Simulation summary

Q: What does r2SCAN give for the NdCo12B6(40-41) surface (R-3m, rhombohedral)?
A: The surface energy is 2.7 J/m^2.

Task: estimate the r2SCAN result for the MgPt2Si2(001) surface (C2/m, monoclinic).
Answer: surface energy 1.0 J/m^2

Q: What does r2SCAN give for the LiSiB(111) surface (F-43m, cubic) (remark: may be polar)?
A: The surface energy is 1.9 J/m^2.

Q: What does r2SCAN give for the (10-14) surface of Ba2SrTeO6 (R-3)?
A: The surface energy is 1.1 J/m^2.

Task: estimate the r2SCAN result for the Hf2Pt3Cu(001) surface (P4mm, tetragonal).
Answer: surface energy 1.9 J/m^2

Q: What does r2SCAN give for the Ti6CN(2-1-12) surface (P-31c, trigonal)?
A: The surface energy is 2.2 J/m^2.

Task: estimate the PBEsol result for the (10-1) surface of BaN2 (C2/c).
Answer: surface energy 0.4 J/m^2

Q: What does r2SCAN give for the MnFe2B4(112) surface (Immm, orthorhombic)?
A: The surface energy is 2.0 J/m^2.

Q: What does r2SCAN+rVV10 give for the Li3YBi2(01-12) surface (P-3m1, trigonal)?
A: The surface energy is 0.7 J/m^2.

Task: estimate the r2SCAN+rVV10 result for the (110) surface of Cd2Ge2Sb3P (C2).
Answer: surface energy 0.7 J/m^2

Q: What does r2SCAN give for the Co8Zn(110) surface (I4/mmm, tetragonal)?
A: The surface energy is 2.1 J/m^2.

Task: estimate the r2SCAN result for the (103) surface of LiAlTiO4 (Imma) (remark: may be polar).
Answer: surface energy 1.5 J/m^2